Calculated properties

ZnSe (F-43m) with N on 6.25% of the Se sites (1.4×10²¹ cm⁻³), periodic array of neutral dopants, at the undoped r2SCAN lattice / r2SCAN (remark: not checked against measurements) / mean linear lattice strain if the cell were freed: -1.316 % / linear lattice strain per dopant density: -9.58 Å³ / theoretical change in the band gap from the dopants' lattice strain alone: 0.169 eV
4H-SiC(000-1), with one H on each top C atom, after replacing 6.1 H per nm² by F, removal of one surface atom as CF4(g), 0.98 nm² cell / HSE06//r2SCAN+rVV10 (remark: not checked against measurements; a rebuilt layer, which a real surface needn't reach; an upper bound; on the hexagonally stacked one of this polytype's two terraces) / removal energy (at the easiest site found, with any ligands taken from the surface): 14.09 eV
low quartz SiO2(10-10) with 7.6 vicinal hydroxyls per nm², N atom (in C2H8N, which has no bond to the surface; bonded to 2 H and 2 C; donating 2 H bonds to O) of reacted HNMe2 (turned into C2H8N (with H from the slab, with no bond to the surface)), coverage 0.76 per nm² / PBEsol ΔSCF on r2SCAN+rVV10 geometries (remark: its lab check passed, but had no case like this; other products may be lower) / core-level N 1s binding energy (from the vacuum level of the adsorbate-free surface, calibrated to one measured line): 407.08 eV
alpha-Al2O3 in R-3c, No. 167, Ag_Al, charge -2, Ag relaxed off the site / r2SCAN + T-matrix (remark: not checked against measurements; the defect's scattering is probably a little low; a charged defect's resonance can depend on the cell's size) / lowest resonant phonon-scattering frequency (sharp or broad, from the scattering phase shifts): 2.7 THz
hexagonal La2O3, Hf_La-Y_La pair, charge 0, spin 1/2, about C1 symmetry, nucleus: La with 7 O at 2.34 to 2.67 Å, 6.59 Å from the atom with the most spin / HSE06 (remark: the isotropic part lacks core polarization) / isotropic ¹³⁹La hyperfine coupling a: 19.1 MHz / axial ¹³⁹La hyperfine coupling b (A∥ = a + 2b): -0.46 MHz
C on S's site beside C on S's site across the layer in free-standing monolayer 2H-WS2 / r2SCAN+rVV10 (remark: not checked against measurements) / formation energy when neutral (from graphite and α-S): 7.11 eV
Cu-site W in amorphous Cu50Zr50, mean over sites / PBEsol on r2SCAN geometries (remark: not checked against measurements; a learned potential made the glass; only 1 site gave a value; sites were chosen for an easy hop of the host's atom) / barrier to hop into a neighbouring Cu vacancy: 0.37 eV
the sublimation Pt2(CO)2Cl4(s) → Pt2(CO)2Cl4(g), molecular crystal, space group P42/m, 2 formula units per primitive cell / r2SCAN+rVV10//rev-vdW-DF2 (remark: the same calculation in rev-vdW-DF2 missed its lab check on differences between like compounds) / static sublimation energy (no vibrations): 91.7 kJ/mol / sublimation enthalpy at 298 K: 87.0 kJ/mol
SiH(CH3)3 adsorbed on Ir(111) with an Cl precoverage of 7.8 nm⁻², 1.03 nm² cell / RPBE//rev-vdW-DF2 (remark: the same calculation in rev-vdW-DF2 missed its lab check on clean surfaces; the search may have missed a lower arrangement of the layer) / adsorption energy (negative if bound): 0.18 eV
reactant complex of the gas-phase oxidative addition Ru(Me-amd)2(CO) + CH3OH → RuH(Me-amd)2(CH3O)(CO), singlet; Me-amd: N,N'-dimethylacetamidinate / PBE0-D3(BJ)//ωB97X-D3(BJ) (remark: not checked against measurements) / enthalpy at 298 K relative to the separated reactants: -75.2 kJ/mol
the gas-phase ligand exchange In(CH3)F2 + Al(CH3)3 → In(CH3)2F + Al(CH3)2F / CCSD(T)//ωB97X-D3(BJ) (remark: not checked against measurements) / reaction enthalpy at 298 K: -125.8 kJ/mol
Si, Bi_Si-S_Si pair, charge 0, spin 1/2, about Cs symmetry, nucleus: Si with 1 S at 2.30 Å and 3 Si at 2.33 to 2.36 Å, 4.0 Å from the atom with the most spin / r2SCAN on HSE06 geometries (remark: probably depends on the cell's size) / net spin on the atom (in its Voronoi cell): 0.083 electrons
initially bare TiN(100), then modified (N replaced by O: 5.6 per nm²), recoil ejection of Ti from the surface, kick along the outward normal to the Ti atom, which has 3 Ti-N and 2 Ti-O bonds to the surface and lies 0.27 Å below the highest atom, 0.71 nm² cell at 0 K, one trajectory after a recoil of 7.839 eV / r2SCAN molecular dynamics / kinetic energy of the Ti along the normal (at 109.36 fs): 0.82 eV / kinetic energy of the Ti along the normal (at 137.43 fs): 0.62 eV / kinetic energy of the Ti along the normal (at 171.11 fs): 0.50 eV
homogeneous gas-phase protolytic reaction between TiBr2Cl2 and HCl producing TiBrCl3 and HBr / ωB97X-D3(BJ) / reaction entropy at 298 K and 1 bar: -0.9 J/(mol K) / zero-point contribution to the reaction enthalpy: -0.7 kJ/mol
AlN, Ca_Al-Hf_Al pair, in its lowest form at each charge / HSE06 (remark: not checked against measurements) / change in formation energy at a hydrostatic volume change of -1.5% (charge +1, Fermi level at the valence band top): 393 meV / change in formation energy at a hydrostatic volume change of +1.5% (charge +1, Fermi level at the valence band top): -384 meV / change in formation energy at -2% biaxial strain in the (001) plane (charge +1, Fermi level at the valence band top): 787 meV / change in formation energy at +2% biaxial strain in the (001) plane (charge +1, Fermi level at the valence band top): -817 meV / change in formation energy at -1% strain under uniaxial stress along [100] in the most favourable orientation (charge +1, Fermi level at the valence band top): 124 meV / change in formation energy at +1% strain under uniaxial stress along [100] in the most favourable orientation (charge +1, Fermi level at the valence band top): -164 meV
amorphous indium gallium oxide with an atomic In:Ga ratio of 1:5, O atom (bonded to 1 In and 2 Ga at 1.83 to 2.14 Å), defect-free, quenched sample 4 / LAK on r2SCAN geometries (remark: such values missed their lab check; a learned potential made the glass) / quadrupole coupling C_Q of ¹⁷O: 3.65 MHz
the aqueous cleavage of the Si-Ge bond of Si(GeH3)(OH)2-GeH3 (a cluster model of SiGe) by HF, 6 further explicit waters, etchant at 1 mol/L, associative path / ωB97M-V/C-PCM//B3LYP-D4 (remark: this method missed its lab check; the change with temperature is unreliable; ωB97M-V's barriers for Ge and SiGe are far above those from measured etch rates) / log10 of the Eyring rate per bond in s⁻¹ (80 °C, 1 mol/L of etchant): 1.7
anatase (TiO2), Sc_Ti, net spin 0 μB at charge +1 and 1 μB at charge 0 / HSE06 (remark: the same atoms are lower as another defect; the spin is unsure; may be a broken-symmetry spin state; the host also self-traps holes; such energies were too low in their lab check) / vertical photoionization energy (hole release from charge +1): 2.16 eV
amorphous indium zinc oxide with an atomic In:Zn ratio of 1:1, Zn atom (bonded to 5 O at 1.90 to 2.34 Å), defect-free, quenched sample 5 / r2SCAN with semicore states (remark: such values missed their lab check; a learned potential made the glass) / quadrupole coupling C_Q of ⁶⁷Zn: 22.9 MHz
MgZn7Se8 in F-43m, No. 216, Si_Mg, an ordered alloy / r2SCAN / unpaired electrons (charge +2): 0.0 / unpaired electrons (charge +1): 1 / unpaired electrons (charge 0): 0.0
Ge(110), with one H on each top Ge atom, etch step (*Ge)(*GeH)2Ge(OH) + H2O(g) → (*GeH)2Ge(OH)2 + *GeH (H2O breaking the Ge-Ge back bond), 1.36 nm² cell / HSE06-D3(BJ)//r2SCAN+rVV10 (remark: its k-points omit Γ, so the gap may be too wide) / theoretical gap of the thin slab with its surface states (before the step): 2.47 eV / highest occupied level of the slab (before the step, relative to vacuum): -5.30 eV / lowest unoccupied level of the slab (before the step, relative to vacuum): -2.83 eV / theoretical gap of the thin slab with its surface states (with the products adsorbed): 2.49 eV
manganese interstitial in amorphous Al2O3, charge +2, mean over cells' lowest sites / r2SCAN (remark: a learned potential made the glass) / Bader charge of Mn: 1.49 e / net spin moment: 5 μB
Ca/Si co-substituted wurtzite GaN with cation-site fractions of 16.7% Ca and 16.7% Si, (0001) film at -2% biaxial strain, one quasi-random Ga32Ca8Si8N48 cell, uniform polarization reversal through the layered hexagonal structure / r2SCAN+rVV10 / mean travel of the anions relative to the cations: 1.328 Å / effective charge of an anion over its travel: -2.93 e
the reactant complex of the gas-phase ligand exchange Al(C2H5)2(CH3) + Zn(C2H5)2 → Al(C2H5)3 + Zn(C2H5)(CH3), singlet / ωB97M-V//ωB97X-D3(BJ) (remark: not checked against measurements) / enthalpy at 298 K relative to the separated reactants: -44.1 kJ/mol